First-principles data

With HSE06 on r2SCAN geometries, we obtain for a Zn atom (bonded to 4 O; 3.50 Å from the defect) at an O vacancy holding one H (charge +1; as H on metal; the missing O was bonded to 2 In and 1 Zn; nearest metals Zn at 1.9 Å, In at 2.1 Å, In at 2.3 Å, Ga at 3.2 Å and Ga at 3.3 Å) in a-InGaZnO$_4$ (cooling rate 270 K/ps) (remark: such values missed their lab check; a learned potential made the glass) a C_Q(⁶⁷Zn) of 31.9 MHz.